crystal  symmetry  system  theory  result  measured
Pd3Au3Sn2  Pmm2  -  r2SCAN  lattice constant a 4.695 Å; b-axis lattice constant 5.957 Å; unit-cell edge length c 4.979 Å; mass density 13.68 g/cc; mean nearest-neighbor separation 2.836 Å; minimum first-shell coordination distance d_min of Au 2.816 Å  -
Zn₂SnGeO₆  R3  -  PBEsol  lattice constant a 5.161 Å; unit-cell edge length c 13.58 Å; mass density 6.648 g/cc; mean nearest-neighbor separation 1.944 Å  -
PbSnS₂  Cm  -4.5% isotropic strain within the (010) plane  PBEsol  lattice constant a 20.42 Å; b-axis lattice constant 4.275 Å; unit-cell edge length c 6.813 Å; mass density 6.929 g/cc; mean nearest-neighbor separation 2.763 Å; minimum first-shell coordination distance d_min of Sn 2.727 Å  unstrained PbSnS2 (teallite, Pnma): density 6.48 g/cm³ (from X-ray cell)
Sn₂SiGeO₈  P1  -0.8% isotropic strain within the (010) plane  PBEsol  lattice constant a 5.185 Å; b-axis lattice constant 5.245 Å; unit-cell edge length c 9.073 Å; mass density 3.598 g/cc; mean nearest-neighbor separation 1.782 Å; minimum first-shell coordination distance d_min of Ge 1.746 Å  -
PtPdSi₂  Pmc2₁  under uniaxial strain of +1% in the [001] direction  r2SCAN  lattice constant a 3.520 Å; b-axis lattice constant 6.031 Å; unit-cell edge length c 5.657 Å; mass density 9.890 g/cc; mean nearest-neighbor separation 2.432 Å; minimum first-shell coordination distance d_min of Pd 2.444 Å  -
TiSi₂O₆  C2  under uniaxial strain of -0.8% in the [010] direction  PBEsol  lattice constant a 9.409 Å; b-axis lattice constant 4.926 Å; unit-cell edge length c 5.681 Å; mass density 2.524 g/cc; mean nearest-neighbor separation 1.647 Å; minimum first-shell coordination distance d_min of Ti 1.802 Å  -
Sr₂PbTi₃O₉  P4/mmm  +0.5% isotropic strain within the (001) plane  r2SCAN  lattice constant a 3.941 Å; unit-cell edge length c 11.73 Å; mass density 6.106 g/cc; mean nearest-neighbor separation 2.121 Å; minimum first-shell coordination distance d_min of Ti 1.946 Å; first-shell Ti bond distance (max.) 1.971 Å  -
MoSeTe  P6̄m2  +1% isotropic strain within the (0001) plane  rev-vdW-DF2  lattice constant a 3.449 Å; unit-cell edge length c 13.47 Å; mass density 7.236 g/cc; mean nearest-neighbor separation 2.645 Å; minimum first-shell coordination distance d_min of Te 2.717 Å; first-shell Te bond distance (max.) 2.717 Å  -